First-principles data

hybrid DFT (HSE06) predicts that Ag2Ga2SSe3 in C2 has an onset of strong absorption (10 per μm) of 3.086 eV, a reflectance at 589 nm of 21.71 %, a refractive index at 589 nm of 2.735, an extinction coefficient at 589 nm of 0.149, a refractive index at 193 nm of 2.300 and an extinction coefficient at 193 nm of 1.494.

hybrid DFT (HSE06) predicts that Co2SiY5 in Fmmm has a density of states within about 0.4 eV of the Fermi level of 0.674 states/eV per atom.

DFT (PBEsol) predicts that a (101) film of RuIrCu (about 10 Å thick) has a lattice constant a of 2.683 Å, a lattice constant b of 11.16 Å, a mean distance to the nearest neighbour of 2.541 Å and a height between the outermost atoms of 9.242 Å.

SCAN predicts that a neutral vacant Pb site (site 3 of 3) in Pb5Se3Te2 in Immm (30-atom cell, from the pure elements) (remark: doubtful: it includes the strain energy of another functional's geometry) has a formation energy of 2.08 eV.

DFT (PBEsol) gives an Au4RhSc5(110) slab in P4/mmm (7.0 Å film) a density of states within about 0.2 eV of the Fermi level of 0.886 states/eV per atom.

PET-MAD-S 1.6 (machine-learned potential) predicts that Cd4SSe2Te2Zn in C2 has a transverse speed of sound in a polycrystal of 1.744 km/s and an elastic Debye temperature of 189.4 K.

DFT (r2SCAN) gives B incorporated on the C sublattice (next to 4 Nb and 2 V) in C5Nb4V in C2/m (1 in 15) a substitution energy of 0.13 eV.

DFT (r2SCAN) gives Au3BiSn3 in R-3 a density of states within about 0.4 eV of the Fermi level of 0.397 states/eV per atom.

rev-vdW-DF2 gives the (11-20) surface of YSeF in P63/mmc (3.9 Å film) an ionization energy of 6.72 eV.

EAM (force field) gives Au2Cu4Pt3 in C2/m a shear modulus (Hill average) of 50.48 GPa, a Young's modulus (Hill average) of 138.8 GPa, a Poisson's ratio (Hill average) of 0.375, a longitudinal speed of sound in a polycrystal of 3.885 km/s, a transverse speed of sound in a polycrystal of 1.736 km/s and an elastic Debye temperature of 244.4 K.

rVV10 predicts that the (001) surface of IrCo in I41/amd (5.6 Å film) has a density of states within about 0.2 eV of the Fermi level of 1.735 states/eV per atom, a spin polarisation near the Fermi level of -16.34 % and a largest spin moment on one atom of 1.042 μB.

GAM predicts that As incorporated on the Sn sublattice (next to 2 Si and 2 Sn) in GeSi11Sn2 in P1 (1 in 4) has a density of states within about 0.4 eV of the Fermi level of 0.197 states/eV per atom.

hybrid DFT (HSE06) predicts that Ag8AuPt2 in C2/m has a density of states within about 0.4 eV of the Fermi level of 0.256 states/eV per atom.

GW (G₀W₀@r²SCAN) predicts that Ni incorporated on the Ge sublattice in ilmenite-type GeO3Zn in R-3 (1 in 8) has a calculated widest gap near the Fermi level of 3.920 eV and a calculated gap between filled and empty levels of 3.920 eV.

MS0 gives an AsYZr(100) slab in P4/nmm (10.2 Å film) a work function of 3.55 eV.

optPBE-vdW predicts that Ru incorporated on the Fe sublattice in FeS6Ta3 in P6_322 (1 in 4) (remark: doubtful: it includes the strain energy of another functional's geometry) has a substitution energy of 0.15 eV.